First-principles data

DFT-r2SCAN gives AlFeMn2C (#123) an Al-site Vzz of -0.44 ×10²¹ V/m², an asymmetry parameter η of the Al EFG tensor of 0.02, an Al quadrupolar coupling magnitude of 1.56 MHz, a highest pure quadrupole resonance frequency of aluminum of 0.469 MHz, a C-site Vzz of 0.61 ×10²¹ V/m² and an asymmetry parameter η of the C EFG tensor of 0.85. DFT-r2SCAN gives TiAs2O7 (#15) a Ti-site Vzz of -1.54 ×10²¹ V/m², an asymmetry parameter η of the Ti EFG tensor of 0.79, a Ti quadrupolar coupling magnitude of 9.21 MHz, a highest pure quadrupole resonance frequency of titanium of 1.84 MHz, an As-site Vzz of 9.86 ×10²¹ V/m² and an asymmetry parameter η of the As EFG tensor of 0.20. DFT-r2SCAN predicts that SnRh6La2B (#166) has a La-site Vzz of 3.14 ×10²¹ V/m², an asymmetry parameter η of the La EFG tensor of 0.00, a La quadrupolar coupling magnitude of 15.6 MHz, a highest pure quadrupole resonance frequency of lanthanum of 3.35 MHz, a Rh-site Vzz of -7.44 ×10²¹ V/m² and an asymmetry parameter η of the Rh EFG tensor of 0.87. DFT-r2SCAN predicts that IrYLaO6 (#163) has a La-site Vzz of -2.47 ×10²¹ V/m², an asymmetry parameter η of the La EFG tensor of 0.02, a La quadrupolar coupling magnitude of 12.3 MHz, a highest pure quadrupole resonance frequency of lanthanum of 2.63 MHz, an Y-site Vzz of 6.93 ×10²¹ V/m² and an asymmetry parameter η of the Y EFG tensor of 0.03. DFT-r2SCAN predicts that Zn2Rh4ZrGe (#123) has a Ge-site Vzz of -1.02 ×10²¹ V/m², an asymmetry parameter η of the Ge EFG tensor of 0.00, a Ge quadrupolar coupling magnitude of 4.82 MHz and a highest pure quadrupole resonance frequency of germanium of 0.803 MHz. DFT-r2SCAN gives Zr4CoAu (P4/mmm) a Co-site Vzz of -2.00 ×10²¹ V/m², an asymmetry parameter η of the Co EFG tensor of 0.00, a Co quadrupolar coupling magnitude of 20.3 MHz and a highest pure quadrupole resonance frequency of cobalt of 4.34 MHz. DFT-r2SCAN gives Hg2RaF8 (#97) a Ra-site Vzz of -29.0 ×10²¹ V/m², an asymmetry parameter η of the Ra EFG tensor of 0.00, a F-site Vzz of 18.4 ×10²¹ V/m² and an asymmetry parameter η of the F EFG tensor of 0.11. DFT-r2SCAN gives BaSn2O3 (Imma) a Ba-site Vzz of 13.9 ×10²¹ V/m², an asymmetry parameter η of the Ba EFG tensor of 0.36, a Ba quadrupolar coupling magnitude of 79.1 MHz, a highest pure quadrupole resonance frequency of barium of 40.4 MHz, a Sn-site Vzz of -26.4 ×10²¹ V/m² and an asymmetry parameter η of the Sn EFG tensor of 0.30. r2SCAN+rVV10 predicts that C24H20CdN10O6 (#2) has a Cd-site Vzz of -6.23 ×10²¹ V/m² and an asymmetry parameter η of the Cd EFG tensor of 0.75. r2SCAN+U+rVV10 predicts that K4NiBr6 (R-3c) has a Ni-site Vzz of 0.006 ×10²¹ V/m², an asymmetry parameter η of the Ni EFG tensor of 0.00, a Ni quadrupolar coupling magnitude of 0.023 MHz, a highest pure quadrupole resonance frequency of nickel of 0.012 MHz, a Br-site Vzz of 16.3 ×10²¹ V/m² and an asymmetry parameter η of the Br EFG tensor of 0.17. DFT-r2SCAN predicts that Rh2MnLa2 (#71) has a La-site Vzz of 6.77 ×10²¹ V/m², an asymmetry parameter η of the La EFG tensor of 0.44, a La quadrupolar coupling magnitude of 33.7 MHz, a highest pure quadrupole resonance frequency of lanthanum of 7.09 MHz, a Mn-site Vzz of 7.87 ×10²¹ V/m² and an asymmetry parameter η of the Mn EFG tensor of 0.75. DFT-r2SCAN predicts that K3LiZn2F9 (P-3m1) has a Li-site Vzz of -0.03 ×10²¹ V/m², a Zn-site Vzz of 0.64 ×10²¹ V/m², an asymmetry parameter η of the Zn EFG tensor of 0.00, a Zn quadrupolar coupling magnitude of 1.90 MHz and a highest pure quadrupole resonance frequency of zinc of 0.570 MHz. DFT-r2SCAN gives Y3BiO3 (C2/m) a Bi-site Vzz of 8.57 ×10²¹ V/m², an asymmetry parameter η of the Bi EFG tensor of 0.53, a Bi quadrupolar coupling magnitude of 87.5 MHz and a highest pure quadrupole resonance frequency of bismuth of 14.2 MHz. r2SCAN+rVV10 predicts that In2SiF6 (#69) has an In-site Vzz of -7.20 ×10²¹ V/m², an asymmetry parameter η of the In EFG tensor of 0.35, an In quadrupolar coupling magnitude of 134 MHz, a highest pure quadrupole resonance frequency of indium of 22.2 MHz, a Si-site Vzz of 1.43 ×10²¹ V/m² and an asymmetry parameter η of the Si EFG tensor of 0.10. r2SCAN+rVV10 gives Pu3PaTl3Se8 (#166) a Tl-site Vzz of -5.21 ×10²¹ V/m² and an asymmetry parameter η of the Tl EFG tensor of 0.17. r2SCAN+rVV10 predicts that KInCl4 (Pnna) has a K-site Vzz of -0.32 ×10²¹ V/m², an asymmetry parameter η of the K EFG tensor of 0.80, a K quadrupolar coupling magnitude of 0.472 MHz, a highest pure quadrupole resonance frequency of potassium of 0.259 MHz, an In-site Vzz of -4.79 ×10²¹ V/m² and an asymmetry parameter η of the In EFG tensor of 0.01. r2SCAN+rVV10 gives Au3PdSr2Sb4 (#115) a Sr-site Vzz of -0.92 ×10²¹ V/m², an asymmetry parameter η of the Sr EFG tensor of 0.95, a Sr quadrupolar coupling magnitude of 6.75 MHz, a highest pure quadrupole resonance frequency of strontium of 1.04 MHz, a Pd-site Vzz of -0.89 ×10²¹ V/m² and an asymmetry parameter η of the Pd EFG tensor of 0.00. DFT-r2SCAN gives PdRuY4 (#15) a Ru-site Vzz of 14.3 ×10²¹ V/m², an asymmetry parameter η of the Ru EFG tensor of 0.62, a Ru quadrupolar coupling magnitude of 159 MHz, a highest pure quadrupole resonance frequency of ruthenium of 44.8 MHz, a Pd-site Vzz of -8.18 ×10²¹ V/m² and an asymmetry parameter η of the Pd EFG tensor of 0.45. DFT-r2SCAN predicts that Ti2Sc2Ge2C (#139) has a Sc-site Vzz of -4.63 ×10²¹ V/m², an asymmetry parameter η of the Sc EFG tensor of 0.00, a Sc quadrupolar coupling magnitude of 24.6 MHz, a highest pure quadrupole resonance frequency of scandium of 5.28 MHz, a Ti-site Vzz of -13.0 ×10²¹ V/m² and an asymmetry parameter η of the Ti EFG tensor of 0.03. DFT-r2SCAN predicts that La6AgIn (I4/mmm) has an Ag-site Vzz of -2.63 ×10²¹ V/m², an asymmetry parameter η of the Ag EFG tensor of 0.00, an In-site Vzz of -5.37 ×10²¹ V/m², an asymmetry parameter η of the In EFG tensor of 0.00, an In quadrupolar coupling magnitude of 100 MHz and a highest pure quadrupole resonance frequency of indium of 16.7 MHz. r2SCAN+rVV10 gives CrPSe3 (P21/m) a Cr-site Vzz of 1.29 ×10²¹ V/m², an asymmetry parameter η of the Cr EFG tensor of 0.81, a Cr quadrupolar coupling magnitude of 4.67 MHz and a highest pure quadrupole resonance frequency of chromium of 2.58 MHz. r2SCAN+U gives V2O3F (#63) a F-site Vzz of -7.54 ×10²¹ V/m² and an asymmetry parameter η of the F EFG tensor of 0.38. DFT-r2SCAN gives MnNbLaGe2 (#119) a Ge-site Vzz of -8.84 ×10²¹ V/m², an asymmetry parameter η of the Ge EFG tensor of 0.93, a Ge quadrupolar coupling magnitude of 41.9 MHz and a highest pure quadrupole resonance frequency of germanium of 6.47 MHz. DFT-r2SCAN predicts that CuNi14Co (#38) has a Co-site Vzz of -1.61 ×10²¹ V/m², an asymmetry parameter η of the Co EFG tensor of 0.36, a Co quadrupolar coupling magnitude of 16.3 MHz, a highest pure quadrupole resonance frequency of cobalt of 3.45 MHz, a Cu-site Vzz of 1.23 ×10²¹ V/m² and an asymmetry parameter η of the Cu EFG tensor of 0.59. r2SCAN+rVV10 gives C10H8Cl2Cu2N2 (#14) a N-site Vzz of -6.58 ×10²¹ V/m², an asymmetry parameter η of the N EFG tensor of 0.23, a N quadrupolar coupling magnitude of 3.25 MHz, a highest pure quadrupole resonance frequency of nitrogen of 2.62 MHz, a Cu-site Vzz of -6.32 ×10²¹ V/m² and an asymmetry parameter η of the Cu EFG tensor of 0.59. r2SCAN+rVV10 gives Nb3SeBr4Cl3 (#156) a Nb-site Vzz of -9.03 ×10²¹ V/m², an asymmetry parameter η of the Nb EFG tensor of 0.08, a Nb quadrupolar coupling magnitude of 69.9 MHz, a highest pure quadrupole resonance frequency of niobium of 11.6 MHz, a Se-site Vzz of -2.36 ×10²¹ V/m² and an asymmetry parameter η of the Se EFG tensor of 0.00. DFT-r2SCAN gives ZnSr2N2 (#139) a Sr-site Vzz of 9.81 ×10²¹ V/m², an asymmetry parameter η of the Sr EFG tensor of 0.00, a Sr quadrupolar coupling magnitude of 72.4 MHz, a highest pure quadrupole resonance frequency of strontium of 12.1 MHz, a Zn-site Vzz of -20.7 ×10²¹ V/m² and an asymmetry parameter η of the Zn EFG tensor of 0.00. r2SCAN+rVV10 gives TlICl5 (#15) a Tl-site Vzz of -23.0 ×10²¹ V/m², an asymmetry parameter η of the Tl EFG tensor of 0.55, an I-site Vzz of -177 ×10²¹ V/m², an asymmetry parameter η of the I EFG tensor of 0.02, an I quadrupolar coupling magnitude of 2950 MHz and a highest pure quadrupole resonance frequency of iodine of 885 MHz. r2SCAN+rVV10 predicts that PaInBa2S6 (#14) has a Ba-site Vzz of -4.28 ×10²¹ V/m², an asymmetry parameter η of the Ba EFG tensor of 0.79, a Ba quadrupolar coupling magnitude of 24.4 MHz, a highest pure quadrupole resonance frequency of barium of 13.4 MHz, an In-site Vzz of 1.28 ×10²¹ V/m² and an asymmetry parameter η of the In EFG tensor of 0.14. r2SCAN+rVV10 predicts that NaSr2BiS4 (Imma) has a Na-site Vzz of -0.149 ×10²¹ V/m², an asymmetry parameter η of the Na EFG tensor of 0.83, a Na quadrupolar coupling magnitude of 0.376 MHz, a highest pure quadrupole resonance frequency of sodium of 0.208 MHz, a Bi-site Vzz of -21.0 ×10²¹ V/m² and an asymmetry parameter η of the Bi EFG tensor of 0.11. DFT-r2SCAN gives BaCaLa2Co (P4/mmm) a Ba-site Vzz of 2.05 ×10²¹ V/m², an asymmetry parameter η of the Ba EFG tensor of 0.00, a Ba quadrupolar coupling magnitude of 11.7 MHz, a highest pure quadrupole resonance frequency of barium of 5.84 MHz, a Ca-site Vzz of -5.57 ×10²¹ V/m² and an asymmetry parameter η of the Ca EFG tensor of 0.00. DFT-r2SCAN gives ZnSrAs2 (#139) a Sr-site Vzz of -0.55 ×10²¹ V/m², an asymmetry parameter η of the Sr EFG tensor of 0.00, a Sr quadrupolar coupling magnitude of 4.07 MHz, a highest pure quadrupole resonance frequency of strontium of 0.679 MHz, a Zn-site Vzz of -0.98 ×10²¹ V/m² and an asymmetry parameter η of the Zn EFG tensor of 0.00.